VWRuPt in Pmmm by DFT-r2SCAN → electrons per atom (filled shells, Pt 5d) 8.7, band centre from the Fermi level (filled shells, Pt 5d) -4.45 eV
BaSrMgSbAs in Cmc2₁, No. 36 by r2SCAN+rVV10 → electrons per atom (filled shells, As 4s) 1.8, band centre from the valence band top (filled shells, As 4s) -9.26 eV, electrons per atom (filled shells, As 4p) 5.0, band centre from the valence band top (filled shells, As 4p) -1.22 eV
Cs₂BiPuO₆ in Fm3̄m, No. 225 by r2SCAN+U → electrons per atom (filled shells, Pu 6d) 1.7, band centre from the valence band top (filled shells, Pu 6d) -3.29 eV, electrons per atom (filled shells, Pu 5f) 4.7, band centre from the valence band top (filled shells, Pu 5f) -2.01 eV, electrons per atom (filled shells, O 2p) 4.7, band centre from the valence band top (filled shells, O 2p) -1.92 eV
YFe₄As₁₂ in Im3̄, No. 204 by DFT-r2SCAN → electrons per atom (filled shells, Y 4d) 2.1, electrons per atom (filled shells, Fe 3d) 7.0, band centre from the Fermi level (filled shells, Fe 3d) -1.45 eV, electrons per atom (filled shells, As 4s) 1.7, band centre from the Fermi level (filled shells, As 4s) -10.87 eV, electrons per atom (filled shells, As 4p) 3.4
Lu₆Co₃₀P₁₉ in P6̄, No. 174 by DFT-r2SCAN → electrons per atom (filled shells, Lu 5d) 2.6, electrons per atom (filled shells, Lu 4f) 14, band centre from the Fermi level (filled shells, Lu 4f) -4.61 eV, electrons per atom (filled shells, Co 3d) 7.9, band centre from the Fermi level (filled shells, Co 3d) -2.26 eV, electrons per atom (filled shells, P 3p) 3.7
CaNi₂Zn₃ in P6/mmm, No. 191 by DFT-r2SCAN → electrons per atom (filled shells, Ni 3d) 9.1, band centre from the Fermi level (filled shells, Ni 3d) -1.81 eV, electrons per atom (filled shells, Zn 3d) 10, band centre from the Fermi level (filled shells, Zn 3d) -7.50 eV
Ba₃CdTc₂O₉ in P3̄m1, No. 164 by DFT-r2SCAN → electrons per atom (filled shells, O 2p) 5.0, band centre from the valence band top (filled shells, O 2p) -3.58 eV
Nb₁₂VSn₃ in Pmmm, No. 47 by DFT-r2SCAN → electrons per atom (filled shells, Sn 5p) 2.8, band centre from the Fermi level (filled shells, Sn 5p) -3.23 eV
Hf₃NiGe₃ in C2/m, No. 12 by DFT-r2SCAN → electrons per atom (filled shells, Ge 4p) 3.0, band centre from the Fermi level (filled shells, Ge 4p) -3.95 eV
NbOF₃ in Aem2, No. 39 by r2SCAN+rVV10 → electrons per atom (filled shells, Nb 4d) 2.3, band centre from the valence band top (filled shells, Nb 4d) -3.47 eV, electrons per atom (filled shells, O 2p) 4.7, band centre from the valence band top (filled shells, O 2p) -1.78 eV, electrons per atom (filled shells, F 2p) 5.5, band centre from the valence band top (filled shells, F 2p) -2.34 eV
RbKMnCl₆ in P312, No. 149 by r2SCAN+U+rVV10 → electrons per atom (filled shells, Cl 3p) 5.5, band centre from the valence band top (filled shells, Cl 3p) -1.30 eV
Cm(H₂PO₂)₃·H₂O in P1̄, No. 2 by r2SCAN+rVV10 → electrons per atom (filled shells, Cm 6d) 1.1, band centre from the valence band top (filled shells, Cm 6d) -4.02 eV, electrons per atom (filled shells, Cm 5f) 7.1, band centre from the valence band top (filled shells, Cm 5f) -0.40 eV, electrons per atom (filled shells, H 1s) 0.9, band centre from the valence band top (filled shells, H 1s) -4.93 eV
Y₃FeAl₃Sn₂ in P6̄2m, No. 189 by DFT-r2SCAN → electrons per atom (filled shells, Sn 5s) 1.2, band centre from the Fermi level (filled shells, Sn 5s) -7.85 eV, electrons per atom (filled shells, Sn 5p) 3.0, band centre from the Fermi level (filled shells, Sn 5p) -2.54 eV
Sc₃RuAl₃Ge₂ in P6̄2m, No. 189 by DFT-r2SCAN → electrons per atom (filled shells, Ge 4s) 1.3, band centre from the Fermi level (filled shells, Ge 4s) -9.22 eV, electrons per atom (filled shells, Ge 4p) 3.3, band centre from the Fermi level (filled shells, Ge 4p) -3.16 eV
C₁₃H₁₃BrN₂O₄ in P1̄, No. 2 by r2SCAN+rVV10 → electrons per atom (filled shells, C 2p) 2.8, band centre from the valence band top (filled shells, C 2p) -4.90 eV, electrons per atom (filled shells, H 1s) 0.6, band centre from the valence band top (filled shells, H 1s) -5.50 eV, electrons per atom (filled shells, O 2p) 4.5, band centre from the valence band top (filled shells, O 2p) -4.13 eV
ordered Hg₀.₄Cd₀.₄Zn₀.₂Se in I4̄m2, No. 119 by r2SCAN+rVV10 → electrons per atom (filled shells, Hg 5d) 10, band centre from the valence band top (filled shells, Hg 5d) -6.52 eV, electrons per atom (filled shells, Cd 4d) 10, band centre from the valence band top (filled shells, Cd 4d) -8.18 eV, electrons per atom (filled shells, Zn 3d) 10, band centre from the valence band top (filled shells, Zn 3d) -6.64 eV
KTl2MgF5 in Immm by DFT-r2SCAN → electrons per atom (filled shells, F 2p) 5.7, band centre from the valence band top (filled shells, F 2p) -2.25 eV
Ti₆Rh₅Ga in Immm, No. 71 by DFT-r2SCAN → electrons per atom (filled shells, Ti 3d) 2.8, band centre from the Fermi level (filled shells, Ti 3d) -2.23 eV, electrons per atom (filled shells, Rh 4d) 8.3, band centre from the Fermi level (filled shells, Rh 4d) -3.32 eV, electrons per atom (filled shells, Ga 4s) 1.2, band centre from the Fermi level (filled shells, Ga 4s) -7.36 eV
Ca₂Fe₂Ni₁₅ in R3̄m, No. 166 by DFT-r2SCAN → electrons per atom (filled shells, Fe 3d) 6.6, band centre from the Fermi level (filled shells, Fe 3d) -3.32 eV, electrons per atom (filled shells, Ni 3d) 8.9, band centre from the Fermi level (filled shells, Ni 3d) -2.14 eV
Y2VPt3Si4 in P-4m2 by DFT-r2SCAN → electrons per atom (filled shells, Y 4d) 2.1, band centre from the Fermi level (filled shells, Y 4d) -2.82 eV, electrons per atom (filled shells, V 3d) 3.9, band centre from the Fermi level (filled shells, V 3d) -1.57 eV, electrons per atom (filled shells, Pt 5d) 8.9, band centre from the Fermi level (filled shells, Pt 5d) -4.60 eV
FrNa2TaSe4 in I-42m by r2SCAN+rVV10 → electrons per atom (filled shells, Ta 5d) 3.6, electrons per atom (filled shells, Se 4p) 4.8, band centre from the valence band top (filled shells, Se 4p) -1.33 eV
C₈H₂₀BiCuI₅N in P1̄, No. 2 by r2SCAN+rVV10 → electrons per atom (filled shells, N 2p) 2.5, band centre from the valence band top (filled shells, N 2p) -7.05 eV, electrons per atom (filled shells, H 1s) 0.6, band centre from the valence band top (filled shells, H 1s) -5.79 eV, electrons per atom (filled shells, Bi 6s) 2.0, band centre from the valence band top (filled shells, Bi 6s) -10.87 eV
Rh₂IrInB in P4/mmm, No. 123 by DFT-r2SCAN → electrons per atom (filled shells, In 5p) 1.9, band centre from the Fermi level (filled shells, In 5p) -3.82 eV, electrons per atom (filled shells, B 2p) 2.4, band centre from the Fermi level (filled shells, B 2p) -5.16 eV
C11H16O8 in P21 by r2SCAN+rVV10 → electrons per atom (filled shells, C 2p) 2.5, band centre from the valence band top (filled shells, C 2p) -5.67 eV, electrons per atom (filled shells, H 1s) 0.6, band centre from the valence band top (filled shells, H 1s) -5.73 eV, electrons per atom (filled shells, O 2p) 4.6, band centre from the valence band top (filled shells, O 2p) -4.02 eV